Crystal  Space group  Method  Density of states within about 0.2 eV of the Fermi level [states/eV per atom]  Mean Fermi velocity [10⁵ m/s]  Spin polarisation near the Fermi level [%]  Largest spin moment on one atom [μB]
TaIrCoNi  I-4m2  LDA  1.240  2.447  -31.83  0.617